Simulation summary

We ran r²SCAN+rVV10//rev-vdW-DF2 on the reaction CH3CO* → CH3C* + O* on Mo(321) (remark: not checked against measurements) and found that its reaction energy with each species adsorbed separately is -1.63 eV.
We ran RPBE//rev-vdW-DF2 on the reaction AlH2(Cp)* → AlH(Cp)* + H* on Al/Rh-terminated RhAl(110) and found that its E<sub>TS</sub> − E<sub>IS</sub>, with the adsorbed reactant as initial state is 0.06 eV and its energy of the activated complex relative to the reactant in the gas phase is -1.73 eV.
We ran RPBE//r²SCAN+rVV10 on the reaction AlMe3 → AlMe2* + Me* (dissociative adsorption) on bare α-Al2O3(0001) (1.37 nm² surface cell) (remark: not checked against measurements) and found that its E<sub>ads</sub> before reaction (negative = bound) is -2.27 eV and its reaction energy (from the separated reactants to the product, at the best site found) is -2.53 eV.
We ran DFT (PBEsol) on randomly placed P atoms on Si sites in cubic CoSi (P2<sub>1</sub>3, #198) (6.2 defects per 100 lattice sites, i.e. 12% of the Si sublattice) and found that its density is 6.90 g/cm^3 and its volume dilatation referred to a perfect lattice of as many sites (uncertain by no less than 0.5 percentage points) is -0.4 %.
We ran HSE06 on r²SCAN geometries on an O atom (bonded to 1 In, 1 Ga and 1 Zn at 1.81 to 2.25 Å) in amorphous In-Ga-Zn-O (In:Ga:Zn = 1:2:1) (no defects, quench #3) (remark: such values missed their lab check; a learned potential made the glass; the sign means little, as η is near 1) and found that its ¹⁷O NMR quadrupolar coupling parameter C_Q is -4.41 MHz.
When gaseous GeH2(OMe)2 (name: dimethoxygermane) is calculated with ωB97M-V without VV10//ωB97X-D3(BJ), the permanent electric dipole moment is 0.01 D.
When the band of the bend of SiH bonded to Ge and two Si (2 modes per cell) at the reacting site after the step H* + H* → H2(g) (with one atom from each of two neighbouring top atoms that aren't dimerised (SiH-H and GeH-H); each site atom also has an outer H) on H-covered Si(001)-2×1 (2.4 nm² cell) is calculated with rev-vdW-DF2 (remark: the product may have lower forms), the intensity-weighted mean harmonic frequency is 592 cm-1.
We ran PBEsol + a Boltzmann size-effect model on beta-LiAg (Pm-3m, #221) (single-crystalline, specularity parameter p = 0, average over crystal orientations) (remark: not checked against measurements; its bulk resistivity comes from a calculation that missed its lab check) and found that its ρ<sub>film</sub> (5 nm, 295 K) is 16.6 uOhm cm, its ρ<sub>film</sub> (10 nm, 295 K) is 12.1 uOhm cm, its ρ<sub>film</sub> (20 nm, 295 K) is 9.58 uOhm cm and its ρ<sub>film</sub> (50 nm, 295 K) is 8.04 uOhm cm.
We ran rev-vdW-DF2//r²SCAN+rVV10 on the etch step *AsH2 + *AsH → *As + AsH3(g) (AsH3 forming from AsH2 and a neighbouring AsH; once the site has reacted with 3 HF) on In<sub>0.5</sub>Ga<sub>0.5</sub>As (110) surface, no adsorbates (surface unit cell of 1.46 nm²) (remark: not checked against measurements; a better way to the gas may need less; the alloy is an ordered stand-in) and found that its desorption energy of the gaseous reaction product is 0.62 eV.
When the bimolecular oxidative-addition reaction between W(CO)<sub>5</sub>(g) and CH<sub>4</sub>(g) producing WH(CH<sub>3</sub>)(CO)<sub>5</sub>(g) is calculated with ωB97M-V//ωB97X-D3(BJ) (remark: this method missed its lab check on activation energies), the activation enthalpy ΔH‡ at 298 K for the singlet pathway from isolated reactants is 65.2 kJ/mol.
We ran r2SCAN meta-GGA on a C vacancy near the interface of SiO2 on 4H-SiC(11-20) (2.2 Å inside the 4H-SiC as measured from interface 2, site with 4 bonds to Si) (remark: one site in one model; shallow levels aren't counted; the defect moves or rebonds away from this site) and found that its favored charge state with the Fermi energy at the 4H-SiC VBM is 1 e and its stable charge q for a Fermi energy at the 4H-SiC conduction-band edge is 0.00 e.
We ran CCSD(T)//ωB97X-D3(BJ) on the dissociative (e,2e) reaction of gas-phase CO<sub>2</sub> leading to neutral CO and the O⁺ ion (remark: not checked against measurements) and found that its thermochemical threshold E<sub>th</sub>(0 K) is 18.85 eV.